Simulation summary

HSE06 on r2SCAN geometries predicts that a Zn atom (bonded to 4 O; 3.47 Å from the defect) (the lower in coupling of 2 such) at an O vacancy (charge 0; the missing O was bonded to 2 Ga and 2 Zn; nearest metals Ga at 1.5 Å, Ga at 1.6 Å, Zn at 2.5 Å, Zn at 2.8 Å and Zn at 3.3 Å) in a-InGaZnO (In:Ga:Zn = 1:1:4) (remark: such values missed their lab check; a learned potential made the glass; includes a lasting rearrangement of the glass) has a zinc-67 quadrupolar coupling C_Q of -8.1 MHz.
LAK on r2SCAN geometries predicts that a Zn atom (bonded to 4 O; 2.83 Å from the defect) at an O vacancy (charge +2; the missing O was bonded to 2 Ga and 1 Zn; nearest metals Ga at 1.6 Å, Ga at 2.4 Å, Zn at 2.8 Å, Ga at 3.4 Å and Ga at 3.6 Å) in gallium zinc oxide (amorphous, 5 Ga per 1 Zn) (remark: such values missed their lab check; a learned potential made the glass) has a zinc-67 quadrupolar coupling C_Q of 30.2 MHz.
LAK on r2SCAN geometries gives a Zn atom (bonded to 3 O; to 4 O without the defect; 1.90 Å from the defect) at an O vacancy with one H 2.2 Å away (charge -1; as H on metal; the missing O was bonded to 4 Zn; the metals nearest to the vacant site are Zn at 1.6 Å, Zn at 1.6 Å, Zn at 1.9 Å, Zn at 2.3 Å and Zn at 3.4 Å) in indium zinc oxide (amorphous, 1 In per 5 Zn) (remark: such values missed their lab check; a learned potential made the glass; it may ionize in a larger cell; metals trap two of the electrons, and in HSE06 such forms are almost never as stable as charge +1; the sign means little, as η is near 1) a zinc-67 quadrupolar coupling C_Q of 21.5 MHz.
r2SCAN meta-GGA gives a Zn atom (bonded to 5 O at 2.04 to 2.12 Å) in indium zinc oxide (amorphous, 1 In per 3 Zn) (melt-quench model no. 7, without defects) (remark: such values missed their lab check; a learned potential made the glass) a zinc-67 quadrupolar coupling C_Q of 11.5 MHz and an asymmetry parameter η of the electric field gradient tensor of 0.39.